Computed values

1. rhombohedral CrS7Sb3Se (No. 160): revTPSS (remark: doubtful: it includes the strain energy of another functional's geometry) enthalpy of mixing ΔH_mix from the R-3m end members CrSb3S8 and CrSb3Se8 -0.133 meV atom⁻¹